Calculated properties

Formula & Space group & Case & Method & Remark & Result \\
\hline
gas-phase ion-pair formation e⁻ + MgCpCl → MgCp⁺ + Cl⁻ + e⁻ & - & - & B2GP-PLYP-D3(BJ)//ωB97X-D3(BJ) & not checked against measurements & thermochemical threshold at 0 K 7.91 eV \\
amorphous 1:1:2 indium-gallium-zinc oxide & - & O atom (bonded to 1 In, 1 Ga and 1 Zn; 3.34 Å from the defect) at an O vacancy (charge 0; the missing O was bonded to 1 In, 1 Ga and 2 Zn; nearest metals Zn at 1.8 Å, In at 1.9 Å, Zn at 1.9 Å, Ga at 2.5 Å and Zn at 3.4 Å) & HSE06 on r2SCAN geometries & such values missed their lab check; a learned potential made the glass & ¹⁷O QCC (C_Q) 5.80 MHz \\
a-C:H with 36 at.% H (modeled as C96H54) & - & reaction C=C + HCl → C(Cl)-CH of one molecule with one C=C bond, at one 1.34 Å bond picked for a low transition state, with the attacked C bonded to 3 C, and the double bond's other C to 1 H and 2 C at angles of 110° and 126° to the bond & r2SCAN on r2SCAN+rVV10 geometries & the same calculation in r2SCAN+rVV10 missed its lab check on reaction energies; the glass is a bond-switching model & reaction energy relative to the gas-phase molecule and the pristine glass (negative = exothermic) -0.26 eV \\
gaseous InCl2(hmds) & - & name: (bis(trimethylsilyl)amido)dichloroindium & binary-encounter-Bethe (BEB) theory on Hartree-Fock orbitals with an ωB97M-V threshold & not checked against measurements & total ionization cross section at an incident electron energy of 10 eV 0.167 Å²; total ionization cross section at an incident electron energy of 12 eV 0.546 Å²; total ionization cross section at an incident electron energy of 15 eV 3.31 Å²; total ionization cross section at an incident electron energy of 20 eV 11.2 Å²; total ionization cross section at an incident electron energy of 30 eV 22.3 Å²; total ionization cross section at an incident electron energy of 50 eV 31.6 Å² \\
non-crystalline SrTiO3 & - & reaction Sr-O + NH3 → Sr-NH2 + H-O of one molecule with one Sr-O bond, lowest among the bonds of this kind examined & PBE0-D3(BJ) on r2SCAN+rVV10 geometries & the same calculation in r2SCAN+rVV10 missed its lab check on reaction energies; a learned potential made the glass; the search is unsure in glasses with a metal; the attacked bond doesn't fully break & reaction energy relative to the gas-phase molecule and the pristine glass (negative = exothermic) 0.05 eV \\
clean Pt(111) & - & reaction NMe2* → MeN=CH2* + H* (ligand's decomposition on a metal; following HNMe2 → NMe2* + H), A = 1.07 nm² per surface cell & RPBE//r2SCAN+rVV10 & not checked against measurements; its electronic state is in doubt & E_rxn -0.42 eV \\
monoclinic ZrO2 & P21/c & C on O's site next to Hf on Zr's site, charge +1, spin 1/2, on the O site with 3 Zr at a mean 2.09 Å, about C1 symmetry, nucleus: O with 1 C at 1.44 Å and 3 Zr at 2.23 to 2.24 Å, 1.44 Å from the atom with the most spin & PBEsol on HSE06 geometries & - & isotropic hyperfine parameter a for ¹⁷O -4.65 MHz; A_dip(¹⁷O) (A∥ = A_iso + 2A_dip) -12.5 MHz; ¹⁷O quadrupolar coupling constant CQ -6.63 MHz; spin density integrated over the atom's Voronoi cell 0.080 electrons \\
TiSi2 & Fddd & substrate-free layer, 3.1 nm thick, parallel to the (111) plane, a < b < c, 50 atomic layers thick, both surfaces Si-terminated, cut 0.28 Å above the next Si plane, T = 300 K, transport along [10-1] & RPBE on rescaled r2SCAN geometries & not checked against measurements; partly reconstructed from the ideal cut & Sharvin conductance per unit width with EF shifted by -0.2 eV 19.6 G₀/nm; Sharvin conductance per unit width with EF shifted by -0.1 eV 19.0 G₀/nm; Sharvin conductance per unit width with EF shifted by +0.1 eV 15.4 G₀/nm; Sharvin conductance per unit width with EF shifted by +0.2 eV 14.0 G₀/nm \\
clean Ag(111) & - & etch step CH3F(g) → CH3 (on 2 Ag) + F (on 3 Ag) (CH3F breaking its C-F bond), surface area of 1.15 nm² per cell & transition-state theory on r2SCAN+rVV10 & not checked against measurements & log10 of the reaction rate per free site (s⁻¹) from the gas at 1 Torr and 25 °C -14.3; log10 of the reaction rate per free site (s⁻¹) from the gas at 1 Torr and 250 °C -6.2; log10 of the reaction rate per free site (s⁻¹) from the gas at 1 Torr and 600 °C -1.6; log10 of the first-order rate constant in s⁻¹ for reaction of the adsorbed reactant at 25 °C -9.0; log10 of the first-order rate constant in s⁻¹ for reaction of the adsorbed reactant at 250 °C 0.6; log10 of the first-order rate constant in s⁻¹ for reaction of the adsorbed reactant at 600 °C 5.8 \\
hydroxylated α-Al2O3(0001) surface with 15.3 bridging OH groups per nm² & - & band of the O-H stretch of OH bonded to two Al (2 modes per cell) at the reacting site before the step O-H* + (O)2HfCl2* → (O)3HfCl* + HCl (earlier: HfCl4 binds at O-H and loses Cl as HCl, then the grafted group loses Cl as HCl to another O-H), in-plane cell area of 1.4 nm² & r2SCAN+rVV10 & such values missed their lab check in r2SCAN+rVV10 & position of the band's lowest-lying mode in the harmonic approximation 3778 cm-1; harmonic wavenumber of the highest mode in the band 3806 cm-1 \\
HfO2(-111) (monoclinic, hydroxylated, 2.3 terminal OH + 2.3 bridging OH + 2.3 H2O per nm²) & - & C atom (in C4H12NSi; bonded to 3 H and C; one of 2 alike) of the adsorbed product of the step O-H* + SiH2(NEt2)2 → O-SiH2(NEt2)* + HNEt2, at a coverage of 0.76/nm² & r2SCAN on r2SCAN+rVV10 geometries & the product may have lower forms & Q_Bader of C (ground state) -0.03 e; net Bader charge of the core-ionized carbon atom, core-hole charge included -1.11 e; change in adsorbate Bader electron population from the ground state to the core-hole state (overestimates electron transfer) 0.11; difference between the highest and lowest initial-state C 1s shifts of like atoms 0.23 eV \\
gas-phase oxidative insertion of Ir(cod)(acac) into SiH2Cl2 to form IrH(SiHCl2)(cod)(acac) & - & acac: acetylacetonate, cod: 1,5-cyclooctadiene & ωB97X-D3(BJ) & - & atomic charge of Ir in the first reactant from Hirshfeld population analysis 0.20 e; R_Si–H (reacting bond in reactant 2) 1.47 angstrom; Mayer bond order of the reacting Si-H bond in the second reactant 0.94; Hirshfeld charge at the Si center of the second reactant 0.35 e \\
Mo-doped Σ27(115)[1-10] STGB in fcc Cu & - & solute on the Cu site 2.0 Å away from the interface plane, boundary area of 1.00 nm² per solute atom & r²SCAN & this method missed its lab check & energy change on moving the solute from a substitutional site in bulk Cu to the segregation site -0.11 eV \\
amorphous 1:2:1 indium-gallium-zinc oxide & - & O atom (of a hydroxyl; neighbours Ga at 1.93 Å (which has 5 O), Ga at 1.93 Å (4 O); H at 0.970 Å; 0.97 Å from the defect) at interstitial H (charge +1; as a hydroxyl; nearest metals Ga at 2.5 Å, Ga at 2.5 Å, Zn at 2.9 Å, In at 3.0 Å and In at 4.0 Å), spectrum broadened by 1 eV, photon energies calibrated using the experimental ZnO peak & r2SCAN with half a core hole & not checked against measurements; a learned potential made the glass; includes a lasting rearrangement of the glass & σ_abs at the only O K-edge peak 1.70 Mb \\
reaction Ir(EtCp)(chd)* → Ir(chd)* + (EtCp)* on Ir(111) precovered with 5.0 O per nm² & - & 1.61 nm² cell, chd: 1,3-cyclohexadiene & r2SCAN+rVV10//rev-vdW-DF2 & the same calculation in rev-vdW-DF2 missed its lab check on clean surfaces' barriers; an adsorbed state may be short-lived; DFT didn't follow the whole path & intrinsic activation energy of the surface step, from the adsorbed reactant 0.75 eV \\
Si2H6* → 2 SiH3* step on MoSi2(112) (tetragonal, Si-terminated) at an Br precoverage of 6.5 atoms per nm² & - & in-plane cell area 1.24 nm² & rev-vdW-DF2 & not checked against measurements; the surface itself rearranges; the layer rearranges into a higher form than its reference, and a lower one may exist; the layer has a lower arrangement that the search missed & reaction energy with each species adsorbed separately 0.12 eV \\
Ru & Fm-3m & under uniaxial tension along [211], all other stress components relaxed & PBEsol & - & Cauchy stress at 1% tensile strain 5.06 GPa; Cauchy stress at 2.5% tensile strain 12.1 GPa; Cauchy stress at 5% tensile strain 22.5 GPa \\
bare RuAl(110) & - & ordered monolayer of the phosphonic acid C6H7O3P (R-PO(OH)2 → RPO3H* + ½ H2, R = phenyl) & optB88-vdW on rev-vdW-DF2 geometries & this kind of calculation missed its lab check; r2SCAN+rVV10's magnetism here may be an artefact; at one density or more, a ring has leant over, and binds through its carbons & grafting density that minimizes the energy per molecule (candidates 3.19 and 3.99) 3.99 molecules/nm² \\
4H-SiC & - & Na_C defect, 4H, hexagonal C site, q=+2, 1 unpaired e⁻, Na in a vacancy–interstitial-like position, free-carrier scattering neglected, orientation average & r2SCAN + T-matrix and Boltzmann transport & this method missed its lab check on dopants that give free carriers; the defect's scattering is probably a little low; leaves out scattering by the defect's spin or reorientation; may not be converged in the phonon mesh; rough, as it's largely extrapolated to long waves & lattice part of the thermal conductivity at 300 K with 1 × 10²¹ defects per cm³ 52.8 W/(m·K) \\
Ce-doped t-HfO2 (P42/nmc, 12.5% Ce on cation sites) & - & on a (001) polar-phase template at -2% epitaxial strain, in its own energetically favored orientation, one Hf28Ce4O64 quasirandom configuration & HSE06 on r2SCAN+rVV10 geometries & not checked against measurements; the tetragonal cell is distorted, and is tetragonal only on average & offset of the highest occupied level from that of the polar Pca2_1 film, aligned at the anions -0.07 eV; lowest unoccupied level relative to that of the polar Pca21 film, aligned at the anions -0.18 eV \\
clean InP(110) surface after uptake of 5.4 I atoms/nm² & - & removal of one surface atom as InI3(g), surface area of 1.47 nm² per cell & HSE06//r2SCAN+rVV10 & not checked against measurements; a rebuilt layer, which a real surface needn't reach; an upper bound & energy required for removal at the least strongly held site found, any ligands being taken from the surface 2.57 eV \\
YAG (Y3Al5O12) & Ia-3d & K_Al defect, substitutional 16a site bonded to 6 O, mean bond length at the site 1.92 Å, chemical-potential limit that minimises the formation energy, μ_K − μ_K(elemental) = -2.2 eV, μ_Al − μ_Al(elemental) = -6.85 eV & r2SCAN with HSE06 band edges & a lower state may be missing; not converged with the cell's size; not checked against measurements & formation energy at the VBM for charge state -2 10.05 eV; formation energy with the Fermi level at midgap 3.79 eV \\
monoclinic HfO2, space group P21/c, with Mg on 3.12% and W on 3.12% of cation sites & - & stress-free, Hf30MgWO64 SQS supercell, one configuration & r²SCAN & - & mean static relative permittivity at constant strain 18.2; ε_min^S (static, smallest principal value) 14.9; intermediate principal static dielectric constant at constant strain 18.9; largest principal low-frequency dielectric constant, clamped (fixed strain) 20.8 \\
Y-substituted polar orthorhombic HfO2 with Y on 6.25% of cation sites and 1.56% of the O sites vacant to compensate it & - & (001) film, +1% biaxial strain, Hf30Y2O63 SQS cell, homogeneous polarization switching via Pbcm with O crossing the cation planes & r²SCAN & not checked against measurements & ΔEsw (switching barrier) 181.4 meV per formula unit; energy of the switched state referenced to the as-built state, dopants staying on the same sites 3.6 meV per formula unit; spontaneous polarization Ps (half the switched charge along c) 69.7 μC/cm² \\
polar orthorhombic (Pca21) ZrO2 with Al on 6.25% of the cation sites and Cl on 3.12% of the anion sites & - & zero external stress, one Zr30Al2O62Cl2 SQS supercell, one domain, index 1 for the long axis and 3 for the polar axis, pointing along P relative to fluorite & r2SCAN+rVV10 & - & clamped-ion contribution to the piezoelectric constant e33 0.56 C/m2; internal-strain term of e33 -2.55 C/m2; clamped-ion elastic constant C33 419 GPa \\
Ge & - & H_i-Va_Ge pair, most stable configuration of each charge state & DD-r2SCAN & - & lowest principal value of the force dipole tensor at defect charge q = 0 (positive when it dilates the crystal) -12.9 eV; second-largest principal component of the elastic dipole tensor for charge state 0 (positive if the defect expands the lattice) -2.8 eV; largest principal value of the elastic dipole tensor in charge state 0 (positive for lattice expansion) 3.5 eV \\
aqueous cleavage of the Si-Ge bond of SiH-Ge at a corner of a ten-atom cage cut from silicon and capped with H, as on a (111) face, with Si elsewhere (a cluster model of SiGe) by F⁻ & - & plus 3 explicit H2O, etchant conc. 1 M, proceeding associatively on a path other than the lowest found & PBE0-D3(BJ)/SMD//B3LYP-D4 & this method missed its lab check; rough, as a constrained structure stands in for a saddle; ωB97M-V's barriers for Ge and SiGe are far above those from measured etch rates & maximum Gibbs energy rise from the reactants or any minimum to a later transition state at 25 °C 106.0 kJ/mol \\
the gas-phase protolysis YCp3 + HCOOH → Y(HCOO)Cp2 + CpH & - & - & transition-state theory with Eckart tunneling on r2SCAN-D4//ωB97X-D3(BJ) & the same calculation in ωB97M-V missed its lab check on rates; overstated, as the saddle lies below the reactants & log10 of the high-pressure-limit rate constant (cm³ molecule⁻¹ s⁻¹) at 100 °C -9.5; log10 of the high-pressure-limit rate constant (cm³ molecule⁻¹ s⁻¹) at 200 °C -9.7; log10 of the high-pressure-limit rate constant (cm³ molecule⁻¹ s⁻¹) at 300 °C -10.3; log10 of the high-pressure-limit rate constant (cm³ molecule⁻¹ s⁻¹) at 400 °C -10.8 \\
H/Si(100)-(2×1) with one H at each end of every dimer & - & reaction Si-H* + AlH3(NMe3) → Si-AlH2(NMe3)* + H2 (ligand exchange on a hydrogen-ended surface), in-plane supercell area of 1.18 nm² & r2SCAN+rVV10 & - & H···H distance at the TS (bond formation) 0.95 angstrom; TS bond length of the new Al-Si bond 2.71 angstrom; saddle-point distance R(Si···H) of the bond broken in the reaction 2.05 angstrom; saddle-point distance R(Al···H) of the bond broken in the reaction 1.80 angstrom; lower limit on νi of the TS imaginary mode 660 cm-1 \\
ZnO & - & S_O-Cu_Zn pair, charge +2, spin 1/2, about C1 symmetry, nucleus: O with 4 Zn at 1.94 to 1.98 Å, 4.84 Å from the atom with the most spin & r2SCAN on HSE06 geometries & in a test radical the isotropic part was over 25% off the all-electron value & isotropic hyperfine parameter a for ¹⁷O -5.14 MHz; A_dip(¹⁷O) (A∥ = A_iso + 2A_dip) -2.96 MHz \\
bixbyite In2O3 & Ia-3 & Te_O defect, total spin moment of 1 μB in the +1 charge state and 0 μB in the 0 charge state & HSE06 + one-dimensional multiphonon theory & one charge is never the lowest (negative U); other routes probably dominate; depends on where the coupling is taken; such values missed their lab check badly, and real capture can be far faster & σn (direct multiphonon, 300 K, q = +1) 6.1e-16 cm²; σn (direct multiphonon, 150 K, q = +1) 4.7e-16 cm²; σn (direct multiphonon, 450 K, q = +1) 6.1e-16 cm²; direct multiphonon electron capture coefficient at 300 K for the defect in charge state +1 1.5e-08 cm³/s; activation energy of the electron capture cross-section near 300 K, charge state +1 0.00 eV \\
cassiterite (SnO2) & - & Ag_Sn defect, charge -1, spin 1, about D2h symmetry, nucleus: Sn with 6 O at 2.02 to 2.08 Å, 3.72 Å from the atom with the most spin, mean of 4 alike & DD-PBE0 on HSE06 geometries & - & spin density integrated over the atom's Voronoi cell 0.002 electrons \\